CCSD(T)//ωB97X-D3(BJ) run on gas-phase electron-impact dissociative ionization e + AuBr2 → AuBr⁺ + Br + 2e (remark: not checked against measurements) finished: thermochemical threshold at 0 K = 11.86 eV
RPBE + transition-state theory with a kT/h prefactor run on Si• with Ge, O and Si back bonds near the interface of HfO2/SiO2 on Si0.75Ge0.25(001) coherently strained to Si, 0.6 Å into the Si0.75Ge0.25 from interface 1, the upper (001) face of Si0.75Ge0.25 against SiO2, total charge 0, reaction: Si-H + H2O → Si-OH + H2 (remark: one path at one site in one model; not checked against measurements) finished: log10 of the forward rate constant (s⁻¹) from the ZPE-corrected barrier at 125 °C = -27.9, log10 of the forward rate constant (s⁻¹) from the ZPE-corrected barrier at 400 °C = -11.0